According to PBE+D3(BJ), Li₃GaAlInO₆ [#8] has a mixing energy relative to Li₃GaAl₂O₆ and Li₃GaIn₂O₆ in the C2/m structure of 22.37 meV per atom.